Relaxed structures from a DFT study of one Sr atom on free-standing monolayer 1H-MoS2 with a 21.8° tilt boundary of pentagons and heptagons, with Mo-Mo bonds

They can include metastable forms and reference structures, such as a clean host or a free molecule. Learned potentials proposed many of the starting structures, and made any amorphous part.

A slab (Mo40S80Sr), relaxed in r2SCAN+rVV10:
121
Lattice="16.932 0 0 0 20.971 0 0 0 17" pbc="T T F"
S 2.392 7.427 6.238
S 4.824 9.436 6.195
S 13.252 9.448 6.161
S 4.824 11.534 6.195
S 13.252 11.523 6.161
S 2.392 13.544 6.238
S 3.621 1.437 6.268
S 12.125 1.428 6.298
S 0.524 2.343 6.271
S 9.015 2.265 6.325
S 6.093 3.289 6.348
S 14.543 3.352 6.324
S 3.006 4.421 6.305
S 11.449 4.413 6.329
S 8.435 5.458 6.306
S 16.904 5.501 6.278
S 5.459 6.452 6.29
S 13.907 6.515 6.297
S 10.829 7.422 6.253
S 7.867 8.702 6.329
S 16.338 8.7 6.295
S 1.89 10.485 6.261
S 10.348 10.485 6.261
S 7.868 12.269 6.329
S 16.338 12.27 6.295
S 10.829 13.549 6.253
S 5.459 14.519 6.29
S 13.907 14.456 6.297
S 8.436 15.513 6.306
S 16.904 15.47 6.278
S 3.006 16.55 6.305
S 11.449 16.558 6.329
S 14.543 17.619 6.324
S 6.093 17.682 6.348
S 0.524 18.628 6.271
S 9.015 18.706 6.325
S 3.621 19.534 6.268
S 12.125 19.543 6.298
S 6.563 0 6.391
S 15.097 0 6.419
Mo 1.875 1.191 7.836
Mo 1.168 4.139 7.846
Mo 15.127 5.13 7.848
Mo 3.619 6.128 7.845
Mo 0.597 7.231 7.83
Mo 6.074 8.187 7.841
Mo 14.576 8.266 7.831
Mo 3 9.071 7.828
Mo 11.45 9.075 7.837
Mo 0.103 10.485 7.822
Mo 8.607 10.486 7.839
Mo 3.001 11.899 7.828
Mo 11.45 11.896 7.837
Mo 14.576 12.705 7.831
Mo 6.075 12.783 7.841
Mo 0.597 13.739 7.83
Mo 3.62 14.842 7.845
Mo 15.127 15.841 7.848
Mo 1.168 16.831 7.846
Mo 1.875 19.78 7.836
Mo 4.645 0 7.897
Mo 13.171 0 7.918
Mo 10.419 1.165 7.91
Mo 7.239 1.816 7.895
Mo 15.714 1.91 7.869
Mo 4.251 3.094 7.877
Mo 12.738 3.115 7.884
Mo 9.62 4.09 7.878
Mo 6.66 5.074 7.866
Mo 12.071 6.141 7.853
Mo 9.049 7.205 7.85
Mo 9.049 13.766 7.85
Mo 12.071 14.829 7.853
Mo 6.66 15.897 7.865
Mo 9.62 16.881 7.878
Mo 4.252 17.876 7.877
Mo 12.738 17.856 7.884
Mo 15.714 19.061 7.869
Mo 7.239 19.154 7.894
Mo 10.419 19.805 7.91
S 6.562 0 9.405
S 15.155 0 9.398
S 0.532 2.402 9.425
S 6.086 3.312 9.412
S 14.557 3.38 9.41
S 11.454 4.443 9.414
S 2.993 4.452 9.402
S 8.432 5.484 9.422
S 16.907 5.528 9.397
S 5.448 6.473 9.409
S 13.917 6.533 9.388
S 2.383 7.444 9.427
S 10.833 7.439 9.439
S 7.862 8.714 9.356
S 16.341 8.71 9.357
S 1.885 10.485 9.387
S 10.351 10.485 9.413
S 7.863 12.257 9.356
S 16.341 12.261 9.357
S 2.384 13.527 9.426
S 10.833 13.532 9.439
S 13.917 14.438 9.388
S 5.448 14.498 9.409
S 16.907 15.442 9.397
S 8.433 15.487 9.422
S 2.994 16.518 9.402
S 11.454 16.527 9.414
S 14.557 17.591 9.41
S 6.086 17.658 9.412
S 0.532 18.568 9.425
S 3.583 1.448 9.485
S 12.128 1.455 9.514
S 9.008 2.294 9.466
S 4.812 9.437 9.474
S 13.258 9.449 9.503
S 4.813 11.533 9.474
S 13.258 11.522 9.503
S 9.008 18.677 9.466
S 3.583 19.522 9.485
S 12.128 19.516 9.514
Sr 1.04 0 10.839

A slab (Mo40S80Sr, net moment 2 μB), relaxed in r2SCAN+rVV10:
121
Lattice="16.932 0 0 0 20.971 0 0 0 17" pbc="T T F"
S 10.845 7.423 5.95
S 4.839 9.437 5.908
S 13.291 9.433 5.9
S 4.834 11.536 5.917
S 13.293 11.529 5.908
S 3.614 1.439 5.967
S 12.118 1.428 5.962
S 0.543 2.327 5.968
S 9.013 2.263 5.995
S 6.098 3.291 6.029
S 14.552 3.35 6.002
S 3 4.419 6.005
S 11.449 4.412 6.007
S 8.441 5.462 5.993
S 16.913 5.491 5.99
S 5.46 6.457 5.988
S 13.913 6.477 5.98
S 2.395 7.429 5.951
S 7.885 8.706 6.031
S 16.353 8.717 6.031
S 1.924 10.488 5.969
S 10.376 10.488 5.964
S 7.878 12.267 6.039
S 16.354 12.258 6.044
S 2.386 13.548 5.973
S 10.839 13.552 5.961
S 5.443 14.519 6.008
S 13.91 14.492 5.997
S 8.425 15.511 6.01
S 16.914 15.488 6.025
S 2.978 16.557 6.042
S 11.434 16.561 6.029
S 6.079 17.683 6.048
S 0.531 18.654 6.027
S 9.002 18.71 6.014
S 3.589 19.534 5.99
S 12.103 19.533 5.977
S 14.547 17.632 6.05
S 6.557 20.968 6.067
S 15.11 20.969 6.108
Mo 15.127 5.108 7.546
Mo 3.624 6.124 7.547
Mo 12.08 6.123 7.544
Mo 0.609 7.217 7.543
Mo 9.063 7.2 7.545
Mo 6.093 8.183 7.545
Mo 14.553 8.193 7.54
Mo 3.015 9.071 7.545
Mo 11.467 9.069 7.541
Mo 0.176 10.483 7.548
Mo 8.632 10.484 7.544
Mo 11.467 11.901 7.546
Mo 4.652 0.003 7.584
Mo 13.151 -0.002 7.581
Mo 1.877 1.178 7.57
Mo 10.412 1.163 7.579
Mo 7.242 1.811 7.57
Mo 15.73 1.932 7.55
Mo 4.265 3.091 7.56
Mo 12.739 3.105 7.556
Mo 1.162 4.103 7.552
Mo 9.623 4.081 7.556
Mo 6.664 5.072 7.553
Mo 3.012 11.898 7.556
Mo 6.085 12.787 7.556
Mo 14.548 12.767 7.553
Mo 0.604 13.749 7.571
Mo 9.055 13.769 7.556
Mo 3.613 14.848 7.575
Mo 12.072 14.848 7.56
Mo 15.123 15.844 7.571
Mo 6.65 15.901 7.571
Mo 1.151 16.87 7.601
Mo 9.605 16.889 7.576
Mo 4.248 17.887 7.586
Mo 12.71 17.87 7.583
Mo 15.718 19.079 7.601
Mo 7.231 19.162 7.584
Mo 1.87 19.82 7.606
Mo 10.404 19.805 7.601
S 15.12 0.065 9.032
S 6.564 0.008 9.092
S 0.537 2.349 9.146
S 9.01 2.286 9.142
S 6.096 3.306 9.093
S 14.554 3.367 9.097
S 2.997 4.432 9.1
S 11.453 4.427 9.096
S 8.441 5.474 9.107
S 16.91 5.501 9.101
S 5.458 6.464 9.107
S 13.913 6.482 9.104
S 2.392 7.431 9.137
S 10.847 7.427 9.134
S 7.885 8.707 9.057
S 16.349 8.714 9.055
S 1.922 10.477 9.129
S 10.377 10.482 9.121
S 16.345 12.237 9.067
S 7.881 12.255 9.062
S 10.84 13.536 9.144
S 5.453 14.503 9.125
S 13.9 14.466 9.121
S 8.426 15.491 9.123
S 16.9 15.454 9.136
S 2.997 16.538 9.133
S 11.426 16.538 9.114
S 14.514 17.571 9.108
S 6.085 17.67 9.112
S 3.612 1.459 9.173
S 12.12 1.455 9.182
S 4.837 9.43 9.185
S 13.29 9.425 9.183
S 4.837 11.527 9.189
S 13.289 11.519 9.182
S 2.39 13.527 9.161
S 0.545 18.649 9.206
S 8.992 18.685 9.16
S 3.619 19.536 9.192
S 12.12 19.535 9.217
Sr 15.429 19.259 11.1
